According to PET-OMAD-S (machine-learned potential), hexagonal AlSrGe [P-6m2] has a lowest optical phonon at the zone centre (negative if imaginary) of 35.52 cm⁻¹.